Computed values

crystal	space group	system	theory	calculated E_gap [eV]
CuZn2Al	-	(100) film, about 9 Å thick (on the ordered crystal's own axes)	PBEsol+D3(BJ)	0.00
YAlN₂	Pna2₁, #33	(100) facet, 11.9 Å film	mBEEF	1.65